1. amorphous InGaZnO4 with a low mass density of 5.53 g cm⁻³, O atom (bonded to 1 In and 2 Ga; 2.95 Å from the defect) at interstitial H (charge -1; as H on metal; nearest metals Ga at 1.6 Å, Zn at 1.7 Å, Ga at 3.1 Å, Ga at 3.1 Å and Ga at 3.1 Å): HSE06 on r2SCAN geometries (remark: such values missed their lab check; a learned potential made the glass; usually not the lowest form at this charge) ¹⁷O quadrupolar coupling constant C_Q 6.11 MHz